| crystal | space group | functional | remark | enthalpy of formation [eV/atom] |
|---|---|---|---|---|
| In₂B₂P₃As | R3m | r²SCAN | - | 0.09 |
| AlInO₃ | R3c | revPBE | doubtful: it includes the strain energy of another functional's geometry | -2.01 |
| HgMg₆S₇ | R-3m | GGA-PBE | - | -1.20 |
| lutetium orthotantalate (LuTaO₄) | P-4m2 | r²SCAN | doubtful: it includes the strain energy of another functional's geometry | -3.44 |